Computed values

- orthorhombic LaScO3(101) surface [Pnma]: r2SCAN+rVV10 E_surf 1.65 J/m2
- Bi4Te3Se3 [R3m], point defect Zr_Bi: a hydrogen-like model (on r2SCAN+rVV10's band mass) (remark: a hydrogen-like estimate) E_C − E_D (HSE06) 0.00 eV, deepest defect transition level measured from the nearer of the VBM and CBM (HSE06) 0.00 eV
- Ti2InN [P63/mmc], interstitial O: r2SCAN volume change on inserting one O atom 11.7 Å^3, change in total magnetic moment of the cell on adding one O atom 0.00 Bohr magnetons
- Sr4Bi3 [I-43d], (332) surface: r2SCAN E_surf 0.55 J/m2
- Pd2Cd [Pnma], neutral point defect V_Pd: r2SCAN M_tot(with vacancy) − M_tot(pristine) 0.00 Bohr magnetons
- Ca3Mn2O7 [I4/mmm]: r2SCAN net magnetic moment μ 0.00 Bohr magnetons per atom
- Ba5Sb2O2 [Ima2]: r2SCAN ε_∞ (r2SCAN) 6.79
- TiCu6Zn [Pmm2]: r2SCAN+rVV10 formation energy per atom -0.05 eV atom⁻¹
- V10BeSi2C3 [Cmmm], NM calculation: r2SCAN cell volume per atom 10.9 Å3/atom
- PaZr2 [Cmcm]: r2SCAN+rVV10 net magnetic moment μ 0.00 Bohr magnetons per atom
- MgZnSi2P4 [I-4]: derived from a search for surface states (r2SCAN+rVV10) (remark: may differ on a face or cut of like energy) bulk bandgap retention at the surface with a semilocal functional 77 %
- Ca2Cu3O5 [Cmmm]: r2SCAN+rVV10 formation energy per atom -1.78 eV atom⁻¹
- Mn4Fe2Ga3 [I4/mmm], elements: metals: r2SCAN lowest antisite pair formation energy -0.21 eV
- Zr6C5(021) surface [C2/m]: learned potential, on a structure that it relaxed and DFT didn't E_ads of CO (MLIP energy and geometry, no DFT relaxation) -2.10 eV
- Ba2Zr7O16 [R-3]: r2SCAN formation energy per atom -3.65 eV atom⁻¹
- Nb3Tc(110) surface [Fm-3m]: r2SCAN E_surf 2.54 J/m2